{"formula": "monoclinic strontium iodate", "sg": "P2₁, no. 4", "xc": "DFT (PBE)", "energy of formation [eV/atom]": -1.0, "lab value": "Sr(IO3)2 (P-1): formation enthalpy = -1019.2 kJ/mol (298 K)"}